Computed values

* IrAl(001)/PbTiO₃(001)/IrAl(001) capacitor (P4mm film, Ir-terminated electrodes) under short-circuit boundary conditions, 16 cation planes thick, ending in TiO2 below and PbO above, CsCl-type IrAl strained to fit the film, abrupt single-domain model, polarized away from the top interface: r2SCAN+rVV10 (remark: the same calculation in HSE06 missed its lab check; the electrode is strained by up to 8.3%; carriers spilled into the film in r2SCAN+rVV10, so barriers and fields reflect a pinned band edge, not the interface) electron barrier (interface that the polarization points away from) 0.64 eV, electron barrier (interface that the polarization points toward) -0.23 eV, hole barrier (interface that the polarization points away from) 1.37 eV, hole barrier (interface that the polarization points toward) 2.24 eV
* short-circuited SrRuO₃/BaTiO₃/SrRuO₃ (001) capacitor with a tetragonal P4mm film and RuO₂-terminated electrodes, 17 cation planes thick, ending in BaO, cubic perovskite SrRuO3 strained to fit the film, abrupt single-domain model: PBEsol with a finer k-mesh on r2SCAN+rVV10 geometries (remark: the same calculation in HSE06 missed its lab check; sensitive to spin; a band edge may be pinned at the Fermi level) electron barrier (interface that the polarization points away from) 0.79 eV, electron barrier (interface that the polarization points toward) 0.11 eV, hole barrier (interface that the polarization points away from) 1.01 eV, hole barrier (interface that the polarization points toward) 1.70 eV
* short-circuited Pd/BaTiO₃/Pd heterostructure (tetragonal P4mm film, all layers (001)-oriented), 17 cation planes thick, ending in BaO, fcc Pd strained to fit the film, abrupt single-domain model: spin-polarized r2SCAN+rVV10 on geometries relaxed without spin (remark: the same calculation in HSE06 missed its lab check) electron barrier (interface that the polarization points away from) 1.25 eV, electron barrier (interface that the polarization points toward) 0.92 eV, hole barrier (interface that the polarization points away from) 0.97 eV, hole barrier (interface that the polarization points toward) 1.30 eV
* w-Al₀.₆₇Sc₀.₃₃N(0001) capacitor (Pt(111) electrodes, shorted, V = 0), 8 cation planes thick, ordered alloy with zigzag chains of the rarer cation, at -2% biaxial strain, fcc Pt strained to fit the film, abrupt single-domain model: HSE06 band edges on the r2SCAN+rVV10 line-up (remark: this method missed its lab check) electron barrier (interface that the polarization points away from) 2.41 eV, electron barrier (interface that the polarization points toward) 2.82 eV, hole barrier (interface that the polarization points away from) 2.14 eV, hole barrier (interface that the polarization points toward) 1.73 eV
* short-circuited CoSi₂(001)/Hf₀.₅Zr₀.₅O₂(001)/CoSi₂(001) capacitor with a ferroelectric Pca2_1 film and Si-terminated electrodes, 8 cation planes thick, ordered alloy, fluorite-type CoSi2 strained to fit the film, abrupt single-domain model, polarization counted from cubic fluorite, with 1 O removed for each outermost cation at its top interface, polarized toward the top interface: LDA on r2SCAN+rVV10 geometries (remark: the same calculation in HSE06 missed its lab check; the electrode is strained by up to 5.1%) electron barrier (interface that the polarization points away from) 1.02 eV, electron barrier (interface that the polarization points toward) 0.35 eV, hole barrier (interface that the polarization points away from) 2.92 eV, hole barrier (interface that the polarization points toward) 3.59 eV
* a shorted capacitor of monoclinic (P21/c) HfO2 (001) between Ti-ended TiN(111) electrodes, 8 cation planes thick, clamped to the polar phase's lattice, twofold axis a along the polar phase's long axis, rock-salt TiN strained to fit the film, abrupt single-domain model: TASK on r2SCAN+rVV10 geometries (remark: the same calculation in HSE06 missed its lab check) electron barrier (mean of both interfaces) 0.89 eV, hole barrier (mean of both interfaces) 4.55 eV
* short-circuited CoSi₂(001)/ZrO₂(001)/CoSi₂(001) capacitor with a ferroelectric Pca2_1 film and Si-terminated electrodes, 8 cation planes thick, fluorite-type CoSi2 strained to fit the film, abrupt single-domain model, polarization counted from cubic fluorite: PBEsol with a finer k-mesh on r2SCAN+rVV10 geometries (remark: the same calculation in HSE06 missed its lab check) electron barrier (interface that the polarization points away from) 1.14 eV, electron barrier (interface that the polarization points toward) 1.13 eV, hole barrier (interface that the polarization points away from) 2.67 eV, hole barrier (interface that the polarization points toward) 2.68 eV
* wurtzite-type Al₀.₆₇Sc₀.₃₃N(0001) capacitor with Hf-terminated HfN(111) electrodes at zero bias, 8 cation planes thick, ordered alloy with zigzag chains of the rarer cation, rock-salt HfN strained to fit the film, abrupt single-domain model: HSE06 band edges on the r2SCAN+rVV10 line-up (remark: this method missed its lab check; a band edge is near the Fermi level in r2SCAN+rVV10, so carriers may spill into the film) electron barrier (interface that the polarization points away from) 1.03 eV, electron barrier (interface that the polarization points toward) 0.57 eV, hole barrier (interface that the polarization points away from) 3.06 eV, hole barrier (interface that the polarization points toward) 3.52 eV
* a shorted capacitor of wurtzite Al0.67Sc0.33N (0001) between B-ended TiB2(0001) electrodes, 8 cation planes thick, ordered alloy with zigzag chains of the rarer cation, AlB2-type TiB2 strained to fit the film, abrupt single-domain model: PBEsol on r2SCAN+rVV10 geometries (remark: the same calculation in HSE06 missed its lab check; the electrode is strained by up to 6.8%; an electrode reconstructed) electron barrier (interface that the polarization points away from) 1.05 eV, electron barrier (interface that the polarization points toward) 2.35 eV, hole barrier (interface that the polarization points away from) 1.97 eV, hole barrier (interface that the polarization points toward) 0.66 eV
* a shorted capacitor of wurtzite AlN (0001) between Mo(110) electrodes, 8 cation planes thick, bcc Mo strained to fit the film, abrupt single-domain model: LDA on r2SCAN+rVV10 geometries (remark: the same calculation in HSE06 missed its lab check) electron barrier (interface that the polarization points away from) 1.95 eV, electron barrier (interface that the polarization points toward) 2.53 eV, hole barrier (interface that the polarization points away from) 2.39 eV, hole barrier (interface that the polarization points toward) 1.81 eV
* a shorted capacitor of polar (Pca21) Hf0.5Zr0.5O2 (001) between Pt(110) electrodes, 8 cation planes thick, ordered alloy, fcc Pt strained to fit the film, abrupt single-domain model, polarization counted from cubic fluorite: HSE06 band edges on the r2SCAN+rVV10 line-up (remark: this method missed its lab check; the electrode is strained by up to 5.7%; an electrode reconstructed) electron barrier (interface that the polarization points away from) 3.03 eV, electron barrier (interface that the polarization points toward) 3.51 eV, hole barrier (interface that the polarization points away from) 2.74 eV, hole barrier (interface that the polarization points toward) 2.26 eV
* wurtzite-type Al₀.₆₇Sc₀.₃₃N(0001) capacitor with Al-terminated IrAl(001) electrodes at zero bias, 8 cation planes thick, ordered alloy with zigzag chains of the rarer cation, CsCl-type IrAl strained to fit the film, abrupt single-domain model: spin-polarized r2SCAN+rVV10 on geometries relaxed without spin (remark: the same calculation in HSE06 missed its lab check; the electrode is strained by up to 5.7%) electron barrier (interface that the polarization points away from) 0.31 eV, electron barrier (interface that the polarization points toward) 1.60 eV, hole barrier (interface that the polarization points away from) 3.12 eV, hole barrier (interface that the polarization points toward) 1.84 eV
* shorted capacitor of polar (Pca21) Hf0.5Zr0.5O2 (001) on Ti-ended TiN(111) and under W(110), 8 cation planes thick, ordered alloy, rock-salt TiN and bcc W strained to fit the film, abrupt single-domain model, polarization counted from cubic fluorite, polarized away from the top interface: PBEsol with a finer k-mesh on r2SCAN+rVV10 geometries (remark: the same calculation in HSE06 missed its lab check; the film became distorted at an interface) electron barrier (interface that the polarization points away from) 1.15 eV, electron barrier (interface that the polarization points toward) 0.39 eV, hole barrier (interface that the polarization points away from) 2.85 eV, hole barrier (interface that the polarization points toward) 3.61 eV
* a shorted capacitor of tetragonal (P4mm) KNbO3 (001) between Pt(001) electrodes, 17 cation planes thick, ending in KO, fcc Pt strained to fit the film, abrupt single-domain model: RPBE on r2SCAN+rVV10 geometries (remark: the same calculation in HSE06 missed its lab check; a band edge may be pinned at the Fermi level) electron barrier (interface that the polarization points away from) 1.05 eV, electron barrier (interface that the polarization points toward) 0.27 eV, hole barrier (interface that the polarization points away from) 0.59 eV, hole barrier (interface that the polarization points toward) 1.37 eV
* wurtzite-phase GaN (0001) layer between two grounded N-terminated WN (0001) contacts, 8 cation planes thick, NiAs-type WN strained to fit the film, abrupt single-domain model: LDA on r2SCAN+rVV10 geometries (remark: the same calculation in HSE06 missed its lab check; an electrode reconstructed; in GaN, electron barriers came out too high and hole barriers too low) electron barrier (interface that the polarization points away from) 1.31 eV, electron barrier (interface that the polarization points toward) 1.37 eV, hole barrier (interface that the polarization points away from) 0.67 eV, hole barrier (interface that the polarization points toward) 0.61 eV
* a shorted capacitor of polar (Pca21) Hf0.5Zr0.5O2 (001) between Ti-ended TiN(111) electrodes, 8 cation planes thick, ordered alloy, at -2% biaxial strain, rock-salt TiN strained to fit the film, abrupt single-domain model, polarization counted from cubic fluorite: r2SCAN+rVV10 (remark: the same calculation in HSE06 missed its lab check) electron barrier (interface that the polarization points away from) 1.02 eV, electron barrier (interface that the polarization points toward) 0.59 eV, hole barrier (interface that the polarization points away from) 3.61 eV, hole barrier (interface that the polarization points toward) 4.04 eV
* a shorted capacitor of polar (Pca21) Hf0.5Zr0.5O2 (111) between Ru(0001) electrodes, 6 cation planes thick, ordered alloy, at +2% biaxial strain, hcp Ru strained to fit the film, abrupt single-domain model, polarization counted from cubic fluorite: HSE06 band edges on the r2SCAN+rVV10 line-up (remark: this method missed its lab check) electron barrier (interface that the polarization points away from) 2.27 eV, electron barrier (interface that the polarization points toward) 2.45 eV, hole barrier (interface that the polarization points away from) 3.40 eV, hole barrier (interface that the polarization points toward) 3.21 eV
* RhAl(001)/BaTiO₃(001)/RhAl(001) capacitor (P4mm film, Rh-terminated electrodes) under short-circuit boundary conditions, 16 cation planes thick, ending in TiO2 below and BaO above, CsCl-type RhAl strained to fit the film, abrupt single-domain model, polarized toward the top interface: PBEsol on r2SCAN+rVV10 geometries (remark: the same calculation in HSE06 missed its lab check; the electrode is strained by up to 5.7%; a band edge may be pinned at the Fermi level) electron barrier (interface that the polarization points away from) 0.22 eV, electron barrier (interface that the polarization points toward) 0.40 eV, hole barrier (interface that the polarization points away from) 1.60 eV, hole barrier (interface that the polarization points toward) 1.43 eV
* a shorted capacitor of polar (Pca21) HfO2 (001) between O-ended RuO2(100) electrodes, 8 cation planes thick, rutile RuO2 strained to fit the film, abrupt single-domain model, polarization counted from cubic fluorite: spin-polarized r2SCAN+rVV10 on geometries relaxed without spin (remark: the same calculation in HSE06 missed its lab check; an electrode reconstructed; sensitive to spin) electron barrier (interface that the polarization points away from) 4.07 eV, electron barrier (interface that the polarization points toward) 2.25 eV, hole barrier (interface that the polarization points away from) 0.86 eV, hole barrier (interface that the polarization points toward) 2.68 eV
* w-Al₀.₇₅Sc₀.₂₅N(0001) capacitor (Cr(111) electrodes, shorted, V = 0), 8 cation planes thick, ordered alloy with zigzag chains of the rarer cation, bcc Cr strained to fit the film, abrupt single-domain model: LDA on r2SCAN+rVV10 geometries (remark: the same calculation in HSE06 missed its lab check; the electrode is strained by up to 7.1%; an electrode reconstructed; sensitive to spin) electron barrier (interface that the polarization points away from) 1.33 eV, electron barrier (interface that the polarization points toward) 1.37 eV, hole barrier (interface that the polarization points away from) 2.11 eV, hole barrier (interface that the polarization points toward) 2.08 eV
* a shorted capacitor of wurtzite Al0.67Sc0.33N (0001) between Al(001) electrodes, 8 cation planes thick, ordered alloy with zigzag chains of the rarer cation, fcc Al strained to fit the film, abrupt single-domain model: HSE06 band edges on the r2SCAN+rVV10 line-up (remark: this method missed its lab check; an electrode reconstructed) electron barrier (interface that the polarization points away from) 0.90 eV, electron barrier (interface that the polarization points toward) 1.55 eV, hole barrier (interface that the polarization points away from) 3.38 eV, hole barrier (interface that the polarization points toward) 2.73 eV
* short-circuited Pd/PbTiO₃/Pd heterostructure (tetragonal P4mm film, all layers (001)-oriented), 16 cation planes thick, ending in TiO2 below and PbO above, fcc Pd strained to fit the film, abrupt single-domain model, polarized away from the top interface: r2SCAN+rVV10 (remark: the same calculation in HSE06 missed its lab check; carriers spilled into the film in r2SCAN+rVV10, so barriers and fields reflect a pinned band edge, not the interface) electron barrier (interface that the polarization points away from) 1.42 eV, electron barrier (interface that the polarization points toward) 0.00 eV, hole barrier (interface that the polarization points away from) 0.52 eV, hole barrier (interface that the polarization points toward) 1.94 eV
* short-circuited TiN(001)/BaTiO₃(001)/TiN(001) heterostructure with BaTiO₃ in the tetragonal P4mm phase, 16 cation planes thick, ending in TiO2 below and BaO above, rock-salt TiN strained to fit the film, abrupt single-domain model, polarized away from the top interface: spin-polarized r2SCAN+rVV10 on geometries relaxed without spin (remark: the same calculation in HSE06 missed its lab check; the electrode is strained by up to 6.1%; carriers spilled into the film in r2SCAN+rVV10, so barriers and fields reflect a pinned band edge, not the interface; rough, as the potential in the film isn't linear) electron barrier (interface that the polarization points away from) -0.49 eV, electron barrier (interface that the polarization points toward) -0.07 eV, hole barrier (interface that the polarization points away from) 2.71 eV, hole barrier (interface that the polarization points toward) 2.30 eV
* short-circuited Co/wz-GaN/Co heterostructure with all layers (0001)-oriented, 8 cation planes thick, hcp Co strained to fit the film, abrupt single-domain model: RPBE on r2SCAN+rVV10 geometries (remark: the same calculation in HSE06 missed its lab check; an electrode reconstructed; in GaN, electron barriers came out too high and hole barriers too low) electron barrier (interface that the polarization points away from) 0.60 eV, electron barrier (interface that the polarization points toward) 1.07 eV, hole barrier (interface that the polarization points away from) 1.40 eV, hole barrier (interface that the polarization points toward) 0.93 eV
* short-circuited SrVO₃/PbTiO₃/SrVO₃ (001) capacitor with a tetragonal P4mm film and VO₂-terminated electrodes, 17 cation planes thick, ending in PbO, cubic perovskite SrVO3 strained to fit the film, abrupt single-domain model: PBEsol with a finer k-mesh on r2SCAN+rVV10 geometries (remark: the same calculation in HSE06 missed its lab check; carriers spilled into the film in r2SCAN+rVV10, so barriers and fields reflect a pinned band edge, not the interface) electron barrier (interface that the polarization points away from) 0.60 eV, electron barrier (interface that the polarization points toward) -0.33 eV, hole barrier (interface that the polarization points away from) 1.05 eV, hole barrier (interface that the polarization points toward) 1.98 eV
* short-circuited TaC(111)/Pca2_1-HfO₂(001)/TaC(111) heterostructure with each electrode terminated by its C plane, 8 cation planes thick, rock-salt TaC strained to fit the film, single domain, polarization counted from cubic fluorite: HSE06 band edges on the r2SCAN+rVV10 line-up (remark: this method missed its lab check; an electrode reconstructed; an interface reacted) electron barrier (interface that the polarization points away from) 3.15 eV, electron barrier (interface that the polarization points toward) 3.59 eV, hole barrier (interface that the polarization points away from) 3.12 eV, hole barrier (interface that the polarization points toward) 2.68 eV
* short-circuited TiN(001)/wurtzite Al₀.₆₇Sc₀.₃₃N(0001)/TiN(001) capacitor, 8 cation planes thick, ordered alloy with zigzag chains of the rarer cation, rock-salt TiN strained to fit the film, abrupt single-domain model: PBEsol with a finer k-mesh on r2SCAN+rVV10 geometries (remark: the same calculation in HSE06 missed its lab check; the electrode is strained by up to 5.6%; a band edge is near the Fermi level in r2SCAN+rVV10, so carriers may spill into the film) electron barrier (interface that the polarization points away from) 0.92 eV, electron barrier (interface that the polarization points toward) 0.02 eV, hole barrier (interface that the polarization points away from) 1.59 eV, hole barrier (interface that the polarization points toward) 2.49 eV
* w-ZnO(0001) capacitor (Pd(111) electrodes, shorted, V = 0), 8 cation planes thick, fcc Pd strained to fit the film, abrupt single-domain model: RPBE on r2SCAN+rVV10 geometries (remark: the same calculation in HSE06 missed its lab check; sensitive to spin; a band edge is near the Fermi level in r2SCAN+rVV10, so carriers may spill into the film) electron barrier (interface that the polarization points away from) 0.00 eV, electron barrier (interface that the polarization points toward) 0.13 eV, hole barrier (interface that the polarization points away from) 0.92 eV, hole barrier (interface that the polarization points toward) 0.78 eV
* wurtzite-type Al₀.₆₇Sc₀.₃₃N(0001) capacitor with Ta-terminated TaN(111) electrodes at zero bias, 8 cation planes thick, ordered alloy with zigzag chains of the rarer cation, rock-salt TaN strained to fit the film, abrupt single-domain model: PBEsol in Quantum ESPRESSO on r2SCAN+rVV10 geometries (remark: the same calculation in HSE06 missed its lab check; the electrode is strained by up to 5.4%; a band edge is near the Fermi level in r2SCAN+rVV10, so carriers may spill into the film) electron barrier (interface that the polarization points away from) 0.62 eV, electron barrier (interface that the polarization points toward) -0.04 eV, hole barrier (interface that the polarization points away from) 1.98 eV, hole barrier (interface that the polarization points toward) 2.64 eV
* shorted ferroelectric capacitor of (001)-oriented HfO₂ (space group Pca2_1) with VO₂-terminated SrVO₃(001) electrodes, 8 cation planes thick, cubic perovskite SrVO3 strained to fit the film, abrupt single-domain model, polarization counted from cubic fluorite: spin-polarized r2SCAN+rVV10 on geometries relaxed without spin (remark: the same calculation in HSE06 missed its lab check; the electrode is strained by up to 7.2%; an electrode reconstructed; sensitive to spin) electron barrier (interface that the polarization points away from) 3.01 eV, electron barrier (interface that the polarization points toward) 3.73 eV, hole barrier (interface that the polarization points away from) 2.00 eV, hole barrier (interface that the polarization points toward) 1.28 eV
* short-circuited SrVO₃/PbZr₀.₅Ti₀.₅O₃/SrVO₃ (001) capacitor with a tetragonal P4mm film and VO₂-terminated electrodes, 17 cation planes thick, ending in PbO, ordered alloy, cubic perovskite SrVO3 strained to fit the film, abrupt single-domain model: LDA on r2SCAN+rVV10 geometries (remark: the same calculation in HSE06 missed its lab check; sensitive to spin; a band edge is near the Fermi level in r2SCAN+rVV10, so carriers may spill into the film) electron barrier (interface that the polarization points away from) 1.03 eV, electron barrier (interface that the polarization points toward) -0.04 eV, hole barrier (interface that the polarization points away from) 1.32 eV, hole barrier (interface that the polarization points toward) 2.39 eV
* short-circuited Pt/PbTiO₃/Pt heterostructure (tetragonal P4mm film, all layers (001)-oriented), 17 cation planes thick, ending in TiO2, at -3% biaxial strain, fcc Pt strained to fit the film, abrupt single-domain model: TASK on r2SCAN+rVV10 geometries (remark: the same calculation in HSE06 missed its lab check) electron barrier (interface that the polarization points away from) 1.69 eV, electron barrier (interface that the polarization points toward) 1.81 eV, hole barrier (interface that the polarization points away from) 0.94 eV, hole barrier (interface that the polarization points toward) 0.82 eV